First-principles data

Within PBE, cubic Ta6AlSn (No. 200) is found to have a density of 14.00 g/cc, a ΔE vs. competing phases of 46 meV/atom, a crystal binding energy relative to isolated atoms of 6.99 eV/atom and a total DOS at the Fermi energy of 1.56 per eV per atom.